First-principles data

Within r²SCAN, Fe5Co4 (space group I4/mmm, No. 139) is found to have a spin polarization P of the electric current (P < 0 for minority spin) of 85 %, a minimum plasma energy ħω_p over all directions of 6.38 eV, a maximum plasma frequency over all directions of 6.74 eV, a bulk resistivity times mean free path, ρ0λ of 10.7 10⁻¹⁶ Ω m², a (ρλ)_min (best transport axis) of 9.7 10⁻¹⁶ Ω m² and a (ρλ)_max (worst axis) of 13.6 10⁻¹⁶ Ω m². Hf2IrAl8 (space group P4/mmm, No. 123) was studied in r²SCAN, where its spin polarization P of the electric current (P < 0 for minority spin) equals 0.00 %, its minimum plasma energy ħω_p over all directions equals 3.17 eV, its maximum plasma frequency over all directions equals 5.56 eV, its bulk resistivity times mean free path, ρ0λ equals 14.9 10⁻¹⁶ Ω m², its (ρλ)_min (best transport axis) equals 11.8 10⁻¹⁶ Ω m² and its (ρλ)_max (worst axis) equals 30.6 10⁻¹⁶ Ω m².